Simulation summary

With HISS, we obtain for a (110) film of TiTa2Ru4Al (about 9 Å thick, with Ga for the outermost Al) a calculated energy band gap of 0.00 eV.
Calculations on the LiSrBi(100) surface in P4/nmm, No. 129 (7.2 Å film) with hybrid DFT (HSE06) yield a calculated energy band gap of 0.92 eV.
Calculations on FeCoPt6 in Fm-3m, No. 225 with hybrid DFT (HSE06) yield a calculated energy band gap of 0.00 eV.
With PBEsol+D3, we obtain for KNaCdSnS4 in I-4, No. 82 a calculated energy band gap of 1.94 eV.
With hybrid DFT (HSE06), we obtain for K2NaSbO4 in I-4, No. 82 a calculated energy band gap of 4.47 eV.
Calculations on the (10-10) surface of Sc6Zr2Ag in P-62m (7.3 Å film) with BEEF-vdW yield a calculated energy band gap of 0.00 eV.
With rMS-RPBEl, we obtain for ScAg3P2O8 in C2/m, No. 12 a calculated energy band gap of 1.75 eV.
With r2SCAN+D3(BJ)-ATM+SOC, we obtain for a sheet of HfPt4S4Se6 in Cm, No. 8 (1 layer) a calculated energy band gap of 0.74 eV.
With hybrid DFT (HSE06), we obtain for the (100) surface of Sr2NbO4 in I4/mmm (10.0 Å film) a calculated energy band gap of 0.00 eV.
With DFT (r2SCAN), we obtain for the (110) surface of Sr4CaTe5 in I4/mmm (13.1 Å film) a calculated energy band gap of 2.27 eV.
With M11, we obtain for Ga6Al2P4SbAs3 in Cm, No. 8 a calculated energy band gap of 5.42 eV.
With vdW-DF-cx, we obtain for Zr2AlN in P63/mmc a calculated energy band gap of 0.00 eV.
Calculations on Cd4HgS2Se3 in R3m, No. 160 with HSE12 yield a calculated energy band gap of 1.27 eV.
Calculations on Ba2TiS3Se in Immm with HISS yield a calculated energy band gap of 0.65 eV.
With HSE06+D3(BJ), we obtain for Hf2ZrTaSe8 in Pm, No. 6 a calculated energy band gap of 0.00 eV.
Calculations on the La2GaTe(001) surface in Cmcm, No. 63 (8.7 Å film) with hybrid DFT (HSE06) yield a calculated energy band gap of 0.00 eV.
With hybrid DFT (HSE06), we obtain for the (100) surface of Tl2PtCl5Br in I4mm (6.9 Å film) a calculated energy band gap of 2.96 eV.
Calculations on a (0001) film of Ca3Mg4Y2 (about 10 Å thick (on the ordered crystal's own axes)) with hybrid DFT (HSE06) yield a calculated energy band gap of 0.00 eV.
Calculations on a sheet of TiTe in P4/nmm, No. 129 (1 layer) with HSE06+D3(BJ) yield a calculated energy band gap of 0.00 eV.
Calculations on a sheet of Hf5S5Se3Te2 in Cm, No. 8 (2 layers) with HSE06+D3 yield a calculated energy band gap of 0.67 eV.
Calculations on the ordered Ga0.5Al0.5Bi(11-20) surface in R3m, No. 160 (11.2 Å film) with DFT (r2SCAN) yield a calculated energy band gap of 0.29 eV.
Calculations on the LaTi2Ga4(100) surface in I4/mmm, No. 139 (10.3 Å film) with DFT (r2SCAN) yield a calculated energy band gap of 0.00 eV.
Calculations on the YCuP(110) surface in I4_1md, No. 109 (5.5 Å film) with DFT-PBEsol (remark: doubtful: the gap is so narrow that the bands may be crossed or inverted) yield a calculated energy band gap of 0.08 eV.
With DFT-PBEsol, we obtain for BeHg3S4 in P-43m a calculated energy band gap of 0.39 eV.